Simulation summary

| compound | symmetry | system | functional | remark | result |
|---|---|---|---|---|---|
| chalcopyrite ZnGeSb₂ | No. 122 | hole-type charge carriers | HSE06 + SOC | - | thermoelectric power at 900 K and a carrier density of 1e+18 cm⁻³ -20 μV/K; thermoelectric power at 900 K and a carrier density of 1e+19 cm⁻³ 295 μV/K; thermoelectric power at 900 K and a carrier density of 1e+20 cm⁻³ 171 μV/K |
| SnP₂S₆ | No. 146 | hole-type charge carriers | r2SCAN + SOC | - | thermoelectric power at 900 K and a carrier density of 1e+18 cm⁻³ 794 μV/K; thermoelectric power at 900 K and a carrier density of 1e+19 cm⁻³ 597 μV/K; thermoelectric power at 900 K and a carrier density of 1e+20 cm⁻³ 399 μV/K; thermoelectric power at 900 K and a carrier density of 1e+21 cm⁻³ 206 μV/K |
| SrLaTa2O3N3 | P1 | holes | HSE06 + SOC | - | thermoelectric power at 900 K and a carrier density of 1e+18 cm⁻³ 733 μV/K; thermoelectric power at 900 K and a carrier density of 1e+19 cm⁻³ 534 μV/K; thermoelectric power at 900 K and a carrier density of 1e+20 cm⁻³ 337 μV/K; thermoelectric power at 900 K and a carrier density of 1e+21 cm⁻³ 142 μV/K |
| ZnCdTeSe | No. 160 | hole-type charge carriers | HSE06 + SOC | - | thermoelectric power at 900 K and a carrier density of 1e+18 cm⁻³ 588 μV/K; thermoelectric power at 900 K and a carrier density of 1e+19 cm⁻³ 392 μV/K; thermoelectric power at 900 K and a carrier density of 1e+20 cm⁻³ 216 μV/K; thermoelectric power at 900 K and a carrier density of 1e+21 cm⁻³ 83 μV/K |
| KNaGeO3 | Pna21 | holes | HSE06 + SOC | The holes are so heavy that they may hop rather than move in bands, which the calculation assumes | thermoelectric power at 900 K and a carrier density of 1e+18 cm⁻³ 836 μV/K; thermoelectric power at 900 K and a carrier density of 1e+19 cm⁻³ 638 μV/K; thermoelectric power at 900 K and a carrier density of 1e+20 cm⁻³ 440 μV/K; thermoelectric power at 900 K and a carrier density of 1e+21 cm⁻³ 239 μV/K |
| MgSO4·5H2O | P-1 | electrons | HSE06 + SOC | - | thermoelectric power at 900 K and a carrier density of 1e+18 cm⁻³ -551 μV/K; thermoelectric power at 900 K and a carrier density of 1e+19 cm⁻³ -354 μV/K; thermoelectric power at 900 K and a carrier density of 1e+20 cm⁻³ -170 μV/K |
| Ho₂O₂Se | No. 164 | n-type carriers | DFT-HSE06 | - | thermoelectric power at 900 K and a carrier density of 1e+18 cm⁻³ -655 μV/K; thermoelectric power at 900 K and a carrier density of 1e+19 cm⁻³ -457 μV/K; thermoelectric power at 900 K and a carrier density of 1e+20 cm⁻³ -264 μV/K; thermoelectric power at 900 K and a carrier density of 1e+21 cm⁻³ -102 μV/K |
| CuSrP | No. 194 | hole-type charge carriers | r2SCAN + SOC | The undoped crystal's own electrons and holes change the coefficient by 10 μV/K or more up to 10²⁰ per cm³ at 300 K, up to 10²⁰ at 600 K and up to 10²⁰ at 900 K, and the second set's often at heavier doping and lower temperature too. Those values hang on the overlap, and on giving electrons and holes the same relaxation time. r2SCAN can close a real gap. HSE06 gives these bands a gap of 0.35 eV | thermoelectric power at 900 K and a carrier density of 1e+18 cm⁻³ 17 μV/K; thermoelectric power at 900 K and a carrier density of 1e+19 cm⁻³ 20 μV/K; thermoelectric power at 900 K and a carrier density of 1e+20 cm⁻³ 47 μV/K; thermoelectric power at 900 K and a carrier density of 1e+21 cm⁻³ 68 μV/K |
| CaSnAs₂O₈ | No. 12 | n-type carriers | r2SCAN + SOC | - | thermoelectric power at 900 K and a carrier density of 1e+18 cm⁻³ -541 μV/K; thermoelectric power at 900 K and a carrier density of 1e+19 cm⁻³ -345 μV/K; thermoelectric power at 900 K and a carrier density of 1e+20 cm⁻³ -163 μV/K |
| Sb₄O₅Br₂ | No. 14 | n-type carriers | HSE06 + SOC | - | thermoelectric power at 900 K and a carrier density of 1e+18 cm⁻³ -662 μV/K; thermoelectric power at 900 K and a carrier density of 1e+19 cm⁻³ -465 μV/K; thermoelectric power at 900 K and a carrier density of 1e+20 cm⁻³ -276 μV/K; thermoelectric power at 900 K and a carrier density of 1e+21 cm⁻³ -122 μV/K |
| ordered MgSe₀.₇₅S₀.₂₅ | No. 160 | hole-type charge carriers | r2SCAN + SOC | - | thermoelectric power at 900 K and a carrier density of 1e+18 cm⁻³ 739 μV/K; thermoelectric power at 900 K and a carrier density of 1e+19 cm⁻³ 541 μV/K; thermoelectric power at 900 K and a carrier density of 1e+20 cm⁻³ 348 μV/K; thermoelectric power at 900 K and a carrier density of 1e+21 cm⁻³ 186 μV/K |
| Mg4CdS5 | I-4m2 | electrons | HSE06 + SOC | - | thermoelectric power at 900 K and a carrier density of 1e+18 cm⁻³ -469 μV/K; thermoelectric power at 900 K and a carrier density of 1e+19 cm⁻³ -274 μV/K; thermoelectric power at 900 K and a carrier density of 1e+20 cm⁻³ -104 μV/K |
| C₁₀H₁₆Li₄N₂O₁₀ | No. 2 | n-type carriers | HSE06 + SOC | The electrons are so heavy that they may hop rather than move in bands, which the calculation assumes | thermoelectric power at 900 K and a carrier density of 1e+18 cm⁻³ -783 μV/K; thermoelectric power at 900 K and a carrier density of 1e+19 cm⁻³ -585 μV/K; thermoelectric power at 900 K and a carrier density of 1e+20 cm⁻³ -386 μV/K; thermoelectric power at 900 K and a carrier density of 1e+21 cm⁻³ -181 μV/K |
| LaTaO4 | Pbca | holes | r2SCAN + SOC | - | thermoelectric power at 900 K and a carrier density of 1e+18 cm⁻³ 804 μV/K; thermoelectric power at 900 K and a carrier density of 1e+19 cm⁻³ 605 μV/K; thermoelectric power at 900 K and a carrier density of 1e+20 cm⁻³ 407 μV/K; thermoelectric power at 900 K and a carrier density of 1e+21 cm⁻³ 213 μV/K |
| cubic perovskite CdKF₃ | - | n-type carriers | HSE06 + SOC | - | thermoelectric power at 900 K and a carrier density of 1e+18 cm⁻³ -539 μV/K; thermoelectric power at 900 K and a carrier density of 1e+19 cm⁻³ -342 μV/K; thermoelectric power at 900 K and a carrier density of 1e+20 cm⁻³ -159 μV/K |
| V₂O₅ | No. 62 | hole-type charge carriers | r2SCAN + SOC | - | thermoelectric power at 900 K and a carrier density of 1e+18 cm⁻³ 863 μV/K; thermoelectric power at 900 K and a carrier density of 1e+19 cm⁻³ 664 μV/K; thermoelectric power at 900 K and a carrier density of 1e+20 cm⁻³ 466 μV/K; thermoelectric power at 900 K and a carrier density of 1e+21 cm⁻³ 269 μV/K |
| MgSrBaSb₂ | No. 36 | n-type carriers | r2SCAN + SOC | The undoped crystal's own electrons and holes change the coefficient by 10 μV/K or more up to 10¹⁸ per cm³ at 900 K, and the second set's often at heavier doping and lower temperature too. Those values hang on the gap, and on giving electrons and holes the same relaxation time. r2SCAN usually makes a gap too narrow. HSE06 gives these bands a gap of 0.87 eV | thermoelectric power at 900 K and a carrier density of 1e+18 cm⁻³ -414 μV/K; thermoelectric power at 900 K and a carrier density of 1e+19 cm⁻³ -330 μV/K; thermoelectric power at 900 K and a carrier density of 1e+20 cm⁻³ -155 μV/K |
| YN₃O₉ | No. 14 | hole-type charge carriers | r2SCAN + SOC | The holes are so heavy that they may hop rather than move in bands, which the calculation assumes | thermoelectric power at 900 K and a carrier density of 1e+18 cm⁻³ 830 μV/K; thermoelectric power at 900 K and a carrier density of 1e+19 cm⁻³ 631 μV/K; thermoelectric power at 900 K and a carrier density of 1e+20 cm⁻³ 433 μV/K; thermoelectric power at 900 K and a carrier density of 1e+21 cm⁻³ 233 μV/K |
| Ge₂Sb₂Se₅ | No. 164 | n-type carriers | HSE06 + SOC | - | thermoelectric power at 900 K and a carrier density of 1e+18 cm⁻³ -26 μV/K; thermoelectric power at 900 K and a carrier density of 1e+19 cm⁻³ -30 μV/K; thermoelectric power at 900 K and a carrier density of 1e+20 cm⁻³ -63 μV/K; thermoelectric power at 900 K and a carrier density of 1e+21 cm⁻³ -76 μV/K |
| B₈O | No. 8 | n-type carriers | r2SCAN + SOC | - | thermoelectric power at 900 K and a carrier density of 1e+18 cm⁻³ -732 μV/K; thermoelectric power at 900 K and a carrier density of 1e+19 cm⁻³ -534 μV/K; thermoelectric power at 900 K and a carrier density of 1e+20 cm⁻³ -337 μV/K; thermoelectric power at 900 K and a carrier density of 1e+21 cm⁻³ -149 μV/K |
| post-perovskite MgGeO3 | Cmcm | electrons | r2SCAN + SOC | - | thermoelectric power at 900 K and a carrier density of 1e+18 cm⁻³ -490 μV/K; thermoelectric power at 900 K and a carrier density of 1e+19 cm⁻³ -295 μV/K; thermoelectric power at 900 K and a carrier density of 1e+20 cm⁻³ -123 μV/K |
| GaCdON | No. 29 | n-type carriers | HSE06 + SOC | - | thermoelectric power at 900 K and a carrier density of 1e+18 cm⁻³ -430 μV/K; thermoelectric power at 900 K and a carrier density of 1e+19 cm⁻³ -238 μV/K; thermoelectric power at 900 K and a carrier density of 1e+20 cm⁻³ -89 μV/K |
| Li2C2O4 | P21/c | holes | HSE06 + SOC | - | thermoelectric power at 900 K and a carrier density of 1e+18 cm⁻³ 870 μV/K; thermoelectric power at 900 K and a carrier density of 1e+19 cm⁻³ 671 μV/K; thermoelectric power at 900 K and a carrier density of 1e+20 cm⁻³ 473 μV/K; thermoelectric power at 900 K and a carrier density of 1e+21 cm⁻³ 273 μV/K |
| NaLiSi2O5·2H2O | C2/c | electrons | r2SCAN + SOC | - | thermoelectric power at 900 K and a carrier density of 1e+18 cm⁻³ -553 μV/K; thermoelectric power at 900 K and a carrier density of 1e+19 cm⁻³ -356 μV/K; thermoelectric power at 900 K and a carrier density of 1e+20 cm⁻³ -171 μV/K |